ZnH$_2$Se$_2$O$_8$ in No. 14
functional: r2SCAN
rms vibrational amplitude of zinc along a single axis at T = 298 K: 0.111 angstrom
rms vibrational amplitude of hydrogen along a single axis at T = 298 K: 0.185 angstrom
rms vibrational amplitude of selenium along a single axis at T = 298 K: 0.103 angstrom
rms vibrational amplitude of oxygen along a single axis at T = 298 K: 0.136 angstrom

SrDy$_2$O$_4$ in No. 62
functional: r2SCAN
rms vibrational amplitude of strontium along a single axis at T = 298 K: 0.080 angstrom
rms vibrational amplitude of dysprosium along a single axis at T = 298 K: 0.064 angstrom
rms vibrational amplitude of oxygen along a single axis at T = 298 K: 0.081 angstrom

Co3Ga2Ge in Cmmm
functional: r2SCAN
rms vibrational amplitude of cobalt along a single axis at T = 298 K: 0.078 angstrom
rms vibrational amplitude of gallium along a single axis at T = 298 K: 0.069 angstrom
rms vibrational amplitude of germanium along a single axis at T = 298 K: 0.068 angstrom

Mn$_2$GeSe$_4$ in No. 121
functional: r2SCAN+rVV10
rms vibrational amplitude of manganese along a single axis at T = 298 K: 0.132 angstrom
rms vibrational amplitude of germanium along a single axis at T = 298 K: 0.116 angstrom
rms vibrational amplitude of selenium along a single axis at T = 298 K: 0.127 angstrom

Cs$_2$MgCl$_4$ in No. 62
functional: r2SCAN+rVV10
rms vibrational amplitude of cesium along a single axis at T = 298 K: 0.195 angstrom
rms vibrational amplitude of magnesium along a single axis at T = 298 K: 0.153 angstrom
rms vibrational amplitude of chlorine along a single axis at T = 298 K: 0.213 angstrom

Ti5AlSb2 in I4/mcm
functional: r2SCAN
rms vibrational amplitude of titanium along a single axis at T = 298 K: 0.075 angstrom
rms vibrational amplitude of aluminum along a single axis at T = 298 K: 0.072 angstrom
rms vibrational amplitude of antimony along a single axis at T = 298 K: 0.073 angstrom

NaNd$_2$RuO$_6$ in No. 14
functional: r2SCAN
rms vibrational amplitude of sodium along a single axis at T = 298 K: 0.085 angstrom
rms vibrational amplitude of neodymium along a single axis at T = 298 K: 0.075 angstrom
rms vibrational amplitude of ruthenium along a single axis at T = 298 K: 0.060 angstrom
rms vibrational amplitude of oxygen along a single axis at T = 298 K: 0.086 angstrom

CuInZrS$_3$ in No. 11
functional: r2SCAN
rms vibrational amplitude of copper along a single axis at T = 298 K: 0.119 angstrom
rms vibrational amplitude of indium along a single axis at T = 298 K: 0.217 angstrom
rms vibrational amplitude of zirconium along a single axis at T = 298 K: 0.094 angstrom
rms vibrational amplitude of sulfur along a single axis at T = 298 K: 0.099 angstrom

SmSF in No. 129
functional: r2SCAN
rms vibrational amplitude of samarium along a single axis at T = 298 K: 0.069 angstrom
rms vibrational amplitude of sulfur along a single axis at T = 298 K: 0.075 angstrom
rms vibrational amplitude of fluorine along a single axis at T = 298 K: 0.088 angstrom

rubidium calcium carbonate fluoride in No. 189
functional: r2SCAN
rms vibrational amplitude of rubidium along a single axis at T = 298 K: 0.132 angstrom
rms vibrational amplitude of calcium along a single axis at T = 298 K: 0.090 angstrom
rms vibrational amplitude of carbon along a single axis at T = 298 K: 0.103 angstrom
rms vibrational amplitude of oxygen along a single axis at T = 298 K: 0.150 angstrom
rms vibrational amplitude of fluorine along a single axis at T = 298 K: 0.182 angstrom

Zr3TiS8 in R-3m
functional: r2SCAN+rVV10
rms vibrational amplitude of zirconium along a single axis at T = 298 K: 0.117 angstrom
rms vibrational amplitude of titanium along a single axis at T = 298 K: 0.115 angstrom
rms vibrational amplitude of sulfur along a single axis at T = 298 K: 0.102 angstrom

ScVCo$_2$Sb$_2$ in No. 31
functional: r2SCAN
rms vibrational amplitude of scandium along a single axis at T = 298 K: 0.069 angstrom
rms vibrational amplitude of vanadium along a single axis at T = 298 K: 0.067 angstrom
rms vibrational amplitude of cobalt along a single axis at T = 298 K: 0.066 angstrom
rms vibrational amplitude of antimony along a single axis at T = 298 K: 0.064 angstrom